Simulation summary

Task: estimate the RPBE//rev-vdW-DF2 result for the reaction acac* → CH3C(CH)O* + CH3CO* on Al/Cu-terminated η2-CuAl(001) (axes b < c < a) (acac: acetylacetonate).
Answer: activation barrier from the adsorbed reactant 0.72 eV